Task: estimate the r²SCAN+U result for Ca3Mn2V3O12 (Ia-3d).
Answer: calcium 3d density of states at the Fermi energy per eV per calcium atom 0.026, manganese 3d density of states at the Fermi energy per eV per manganese atom 0.071, vanadium 3d density of states at the Fermi energy per eV per vanadium atom 1.27 and oxygen 2p density of states at the Fermi energy per eV per oxygen atom 0.14

Q: What does r2SCAN meta-GGA give for EuCu₅In (R3̄m)?
A: The europium 5d density of states at the Fermi energy per eV per europium atom is 0.55, the europium 4f density of states at the Fermi energy per eV per europium atom is 0.62, the copper 3d density of states at the Fermi energy per eV per copper atom is 0.10, the indium 5s density of states at the Fermi energy per eV per indium atom is 0.056 and the indium 5p density of states at the Fermi energy per eV per indium atom is 0.67.

Q: What does r2SCAN meta-GGA give for Mg₄PdGa (I422)?
A: The palladium 4d density of states at the Fermi energy per eV per palladium atom is 0.13, the gallium 4s density of states at the Fermi energy per eV per gallium atom is 0.076 and the gallium 4p density of states at the Fermi energy per eV per gallium atom is 0.43.

Q: What does r2SCAN meta-GGA give for ScZrCo (Cm)?
A: The scandium 3d density of states at the Fermi energy per eV per scandium atom is 0.59, the zirconium 4d density of states at the Fermi energy per eV per zirconium atom is 0.90 and the cobalt 3d density of states at the Fermi energy per eV per cobalt atom is 0.36.